Simulation summary

| compound | space group | method | bulk modulus [GPa] | measured |
|---|---|---|---|---|
| monoclinic ordered Hf0.5Zr0.25Ti0.25N | Cm | PET-MAD-S 1.6 (machine-learned potential) | 222 | - |
| trigonal ordered Si0.5Ge0.5 | P-3m1 | Tersoff (force field) | 86 | - |
| black arsenic | - | PBE+D3(BJ) | 38 | As (R-3m): bulk modulus = 63.1 GPa (298 K) |
| monoclinic PtPdGeSi | Pm | PET-OMat-S (machine-learned potential) | 144 | - |